Simulation summary

Calculations on CH2C(C)CCHCHC(C)CCHO(a) → CCHCHC(C)CCHO(a) + CH2CC(a) on the ruthenium (0001) surface with optB88-vdW//rev-vdW-DF2 (remark: the same calculation in rev-vdW-DF2 missed its lab check) yield an activation energy (E_a) relative to the adsorbed reactant state of 0.72 eV. Calculations on CH2CH(CH)O* dissociation to CH2CH(C)O* + H* at the (321) surface of molybdenum with RPBE//rev-vdW-DF2 yield an activation energy (E_a) relative to the adsorbed reactant state of 0.14 eV.